DFT results

When the calcium niobium nitride Ca<sub>3</sub>NbN<sub>3</sub> in Cmcm is calculated with DFT (r2SCAN), the electron density-of-states effective mass is 1.7 m₀, the N<sub>c</sub> at 300 K is 5.5e+19 cm^-3, the CB1–CB2 separation is 0.00 eV, the effective hole mass is 0.61 m₀, the m<sub>h</sub>* (DOS) is 5.1 m₀ and the effective density of states at the valence band edge at 300 K is 2.9e+20 cm^-3.

We ran r2SCAN+rVV10 on K<sub>2</sub>SnAsH in P2<sub>1</sub>/m and found that its electron density-of-states effective mass is 0.46 m₀, its N<sub>c</sub> at 300 K is 7.9e+18 cm^-3, its CB1–CB2 separation is 0.25 eV, its effective hole mass is 0.64 m₀, its m<sub>h</sub>* (DOS) is 0.86 m₀ and its effective density of states at the valence band edge at 300 K is 2e+19 cm^-3.

We ran DFT (r2SCAN) on the rubidium barium magnesium fluoride Rb<sub>2</sub>BaMgF<sub>6</sub> in P2<sub>1</sub>/c and found that its electron density-of-states effective mass is 0.49 m₀, its N<sub>c</sub> at 300 K is 8.7e+18 cm^-3, its CB1–CB2 separation is 1.31 eV, its effective hole mass is 44 m₀, its m<sub>h</sub>* (DOS) is 37 m₀ and its effective density of states at the valence band edge at 300 K is 5.7e+21 cm^-3.

When C<sub>27</sub>H<sub>20</sub>Br<sub>2</sub>O<sub>3</sub> in P1 is calculated with r2SCAN+rVV10, the electron density-of-states effective mass is 17 m₀, the N<sub>c</sub> at 300 K is 1.7e+21 cm^-3, the CB1–CB2 separation is 0.38 eV, the effective hole mass is 15 m₀, the m<sub>h</sub>* (DOS) is 10 m₀ and the effective density of states at the valence band edge at 300 K is 8.3e+20 cm^-3.

We ran r2SCAN+rVV10 on boron trifluoride in P2<sub>1</sub>/c and found that its electron density-of-states effective mass is 0.65 m₀, its N<sub>c</sub> at 300 K is 1.3e+19 cm^-3, its CB1–CB2 separation is 0.60 eV, its effective hole mass is 15 m₀, its m<sub>h</sub>* (DOS) is 16 m₀ and its effective density of states at the valence band edge at 300 K is 1.6e+21 cm^-3.

We ran r2SCAN+rVV10 on the strontium tin chloride SrSn<sub>3</sub>Cl<sub>8</sub> in Pm-3m and found that its electron density-of-states effective mass is 1.0 m₀, its N<sub>c</sub> at 300 K is 2.7e+19 cm^-3, its CB1–CB2 separation is 0.79 eV, its effective hole mass is 1.3 m₀, its m<sub>h</sub>* (DOS) is 2.6 m₀ and its effective density of states at the valence band edge at 300 K is 1e+20 cm^-3.

When LaAg(SO<sub>4</sub>)<sub>2</sub> in P-3m1 is calculated with DFT (r2SCAN), the electron density-of-states effective mass is 46 m₀, the N<sub>c</sub> at 300 K is 7.8e+21 cm^-3, the CB1–CB2 separation is 0.00 eV, the effective hole mass is 12 m₀, the m<sub>h</sub>* (DOS) is 22 m₀ and the effective density of states at the valence band edge at 300 K is 2.5e+21 cm^-3.

When NaSbSe<sub>2</sub> in C2/c is calculated with r2SCAN+rVV10, the electron density-of-states effective mass is 1.5 m₀, the N<sub>c</sub> at 300 K is 4.7e+19 cm^-3, the CB1–CB2 separation is 0.00 eV, the effective hole mass is 0.29 m₀, the m<sub>h</sub>* (DOS) is 0.33 m₀ and the effective density of states at the valence band edge at 300 K is 4.8e+18 cm^-3.